First-principles data

a mean-field microkinetic model on rev-vdW-DF2 (worse than guessing on published processes) gives thermal ALD of Ru on Ru(0001) from Ru(PhEt)(chd), then HCHO (doses: 10 Pa for 2 s then 100 Pa for 10 s, with 5 s purges, PhEt: ethylbenzene, chd: 1,3-cyclohexadiene) (remark: this model missed its lab check; the model has no sink for the precursor's carbon, so any that stays limits growth; no growth of Ru, with solid C favoured; that may be false, as this functional puts deposition too far uphill) a net Ru growth per cycle (200 °C) of 0.00 atoms/nm², a net Ru growth per cycle (300 °C) of 0.00 atoms/nm² and a net Ru growth per cycle (400 °C) of 0.12 atoms/nm².
a mean-field microkinetic model on optB88-vdW//rev-vdW-DF2 (worse than guessing on published processes) gives thermal ALD of RuSi using RuF₅ followed by Si₃H₈ on Ru/Si-terminated CsCl-type RuSi(110) (doses: 10 Pa for 2 s then 100 Pa for 10 s, with 5 s purges) (remark: this model missed its lab check; saturation is unsure, as dense layers rebuild the surface; self-limited growth, off the film's composition) a net Ru growth per cycle (100 °C) of 1.9 atoms/nm² and a net Si growth per cycle (100 °C) of 2.8 atoms/nm².